Compound, Functional, Interface energy [J/m²]
Ag contact on Ga2AsP(110), r²SCAN, 0.899
Li on SiGe(001), r²SCAN, -0.950
Ho contact on ZnSe(001), r²SCAN, -2.89
BaGe on SiGe(110), r²SCAN, 0.498
Hf2Si contact on Si(001), r²SCAN, 1.19
TiGe2 contact on Ga2AsSb(001), r²SCAN, 0.980
C49-TiSi2 on Ge(110), r²SCAN, 1.17
ZrGe2 contact on Ge(111), r²SCAN, 1.08
K on Si(111), r²SCAN, 0.431
CoSi contact on CdTe(001), r²SCAN, 1.82
Sn contact on Ge(110), r²SCAN, 0.453
WGe2 contact on GaAs(001), r²SCAN, 1.28
ZrSi2 contact on GaAs(001), r²SCAN, 0.263
Zn contact on ZnSe(110), r²SCAN, 0.816
V contact on InGaAs2(110), r²SCAN, 0.0814
La contact on Si(001), r²SCAN, -1.81
WSi2 contact on Cd2SeTe(001), r²SCAN, 2.08
Be contact on Ga2AsSb(110), r²SCAN, 1.60
TaB2 on AlAs(110), r²SCAN, 1.43
Cu on BAs(110), r²SCAN, 1.46
IrGe on ZnTe(110), r²SCAN, 1.00
Gd5Si3 contact on Ge(111), r²SCAN, -0.653
Cd on Ga2AsP(001), r²SCAN, 0.667
Pt on SiGe(001), r²SCAN, -4.13